* Ni2CuGa in Fm-3m: r²SCAN cell volume per atom 11 A^3/atom
* triclinic C22H28I2N4Ni in No. 2: r²SCAN+rVV10 density of states effective mass for electrons 14 mₑ, Nc at 300 K 1.4e+21 cm^-3, energy separation to the next conduction band 0.71 eV, hole DOS mass mdh 17 mₑ, VB effective density of states at 300 K 1.8e+21 cm^-3, energy separation between the two highest valence bands 0.05 eV
* rhombohedral Y2Pt6B in No. 166: r²SCAN mean Bader charge on yttrium atoms 1.86 e, mean Bader charge on platinum atoms -0.68 e, mean Bader charge on boron atoms 0.38 e
* tetragonal Sn3AsP2 in No. 139: r²SCAN free-carrier plasma frequency 8.67 eV, r.m.s. Fermi speed 14.4 ×10⁵ m/s, ρ0 × λ 9.50 ×10⁻¹⁶ Ω m², minimum plasma energy ħω_p 8.42 eV, largest principal plasma frequency 8.79 eV, ρ0λ along the best axis 9.24 ×10⁻¹⁶ Ω m²
* orthorhombic Sc2MgCo2 in No. 71: r²SCAN ρλ along the worst axis 38.2 ×10⁻¹⁶ Ω m²
* tetragonal ScTiPt6 in No. 123: r²SCAN real part ε1 of the complex permittivity for 633 nm light 19, imaginary part of the relative permittivity at 633 nm 33
* NbRhAs2 in Pnma: r²SCAN 4d orbital population per Nb atom (occupied states) 4.4, barycentre of the filled part of the Nb 4d band referenced to the Fermi energy -2.81 eV, 4d orbital population per Rh atom (occupied states) 8.3, barycentre of the filled part of the Rh 4d band referenced to the Fermi energy -2.86 eV, 4s orbital population per As atom (occupied states) 1.5, barycentre of the filled part of the As 4s band referenced to the Fermi energy -11.84 eV
* tetragonal Lu2Cu2In in No. 127: r²SCAN mean Bader charge on lutetium atoms 1.54 e, mean Bader charge on copper atoms -1.18 e, mean Bader charge on indium atoms -0.72 e
* TiCl4·5H2O in C2/c: r²SCAN with spin–orbit coupling valence-band spin splitting 0.00 meV, valence-band spin-splitting coefficient α 0.00 eV Å, conduction band spin-splitting energy 0.00 meV, conduction-band spin-splitting coefficient α 0.00 eV Å
* LaCuGa2Al4 in P4/mmm: r²SCAN first-neighbor distance r(Ga–Ga) 2.44 Å, Cu–Al nearest-neighbor distance 2.53 Å, La–Ga nearest-neighbor distance 3.27 Å
* rhombohedral BiO2 in No. 160: HSE calculated Eg (one spin channel) 1.86 eV
* monoclinic SrZn3Sn2 in No. 12: r²SCAN first-neighbor distance r(Zn–Zn) 2.45 Å, Zn–Sn nearest-neighbor distance 2.66 Å, Sr–Zn nearest-neighbor distance 3.39 Å
* trigonal La2Ni4AlSi in No. 164: r²SCAN mean Bader charge on lanthanum atoms 1.43 e, mean Bader charge on nickel atoms -1.01 e, mean Bader charge on aluminum atoms 1.48 e, mean Bader charge on silicon atoms -0.30 e
* monoclinic Fe2As3S in No. 6: r²SCAN magnetisation μ0M 0.023 T, Fermi-level spin polarization 19 %
* ScMg2Al in Cmcm: r²SCAN Mg quadrupolar coupling magnitude 3.89 MHz, highest nuclear quadrupole resonance frequency of magnesium 1.12 MHz, main component Vzz of the EFG tensor at Al 1.51 ×10²¹ V/m², Al quadrupolar asymmetry parameter ηQ 0.33, Al quadrupolar coupling magnitude 5.34 MHz, highest nuclear quadrupole resonance frequency of aluminum 1.57 MHz
* Ni6Rh2Pt in C2/m: r²SCAN free-carrier plasma frequency 5.07 eV, r.m.s. Fermi speed 3.26 ×10⁵ m/s, ρ0 × λ 7.88 ×10⁻¹⁶ Ω m², minimum plasma energy ħω_p 4.92 eV, largest principal plasma frequency 5.35 eV, ρ0λ along the best axis 7.59 ×10⁻¹⁶ Ω m²